Simulation summary

Ca-Ni-In compound Ca2Ni6In [I4_1/amd, tetragonal] by r²SCAN → net magnetic moment 0.11 μB/atom
HfO2: the (−111) surface of monoclinic HfO2 with 1 C, 2 F and 3 H added, structure 5a689c by PBEsol → energy from the start -1.32 eV
NaCl-type BaO, (100) surface plane by r2SCAN+rVV10 → surface energy 0.52 J/m2
HfNF [Pmmn] by r²SCAN → formation energy -2.77 eV/atom
AlS4SiTl [I222, orthorhombic] by HSE06 → volume 27.2 Å³/atom
Li3CuSiS4 [Pnma], P on S's site by the study of a defect (r2SCAN, against HSE06's band edges) → defect's formation energy in mid-gap, under the growth that favours it 1.27 eV
Rb2BaHgF6 [P21/c] by r²SCAN → net magnetic moment 0.00 μB/atom
CuBe (B2) system at a degree of Be richness of 0.8 by PBE surface energies in the Wulff construction → share of the leading facets 46.8 %